Computed values

At the DFT (r2SCAN) level, H at an interstitial site near the interface of nitrided SiO2 on 4H-SiC(11-20) (1.4 Å into the amorphous SiO2 from interface 1, bonded to 1 N at charge +1, bonded to 1 Si at charge -1) (remark: one site in one model; one charge is only metastable; the H stays a proton, with its electrons on the stack's own atoms; its depth differs with its charge; the same calculation in HSE06 missed its lab check) shows a thermodynamic transition level ε(+1/0) relative to the 4H-SiC valence band maximum of 2.96 eV.